Computed values

Q: What does HSE06 give for SnSi2O6 (space group C2, no. 5) (uniaxial strain ε = +3% along [100])?
A: The computed minimum direct energy gap is 5.440 eV.

Q: What does r²SCAN give for Cd2HgS2Se (space group P3m1, no. 156) ((0001) plane strained biaxially by +1.6%, remaining dimensions unchanged)?
A: The strain energy per atom is 4.827 meV atom⁻¹ and the mean in-plane stress (negative in compression) is 1.937 GPa.

Task: estimate the PBEsol result for Li2ZrWO6 (space group R3) (-1% biaxial strain in the (0001) plane).
Answer: average volume per atom 11 Å³ per atom

Task: estimate the PBEsol result for Pt3Ni3Ge2Si (space group Pm, no. 6) (under biaxial strain of -3% in the (001) plane).
Answer: average volume per atom 13 Å³ per atom

Task: estimate the PBEsol result for NbNi9Ga2 (space group P4/mmm, no. 123).
Answer: formation energy -0.4 eV atom⁻¹

Q: What does LDA give for As2SeTe2 (space group C2/m, no. 12)?
A: The average volume per atom is 25 Å³ per atom.

Q: What does WC give for HfTi4N5 (space group I4/m) (-3% biaxial strain in the (100) plane)?
A: The electronic density of states near the Fermi level (within about 0.2 eV) is 0.417 states/eV per atom.

Q: What does PET-OMat-S (machine-learned potential) give for ordered Ga0.5Al0.5Sb (space group P3m1, no. 156)?
A: The average volume per atom is 30 Å³ per atom.